Compound; Space group; Case; Functional; Median free path (heat carriers) [nm]; Median speed (heat carriers) [km/s]; Median lifetime (heat carriers) [ps]
Mo1 O3; Pna2_1; evaluated at temperature T = 300 K; DFT-r2SCAN; 6.6; 2.8; 2.4
Ca3 Ga1 Na3 P4; P6_3mc; evaluated at temperature T = 600 K; DFT-r2SCAN; 14; 3.0; 4.9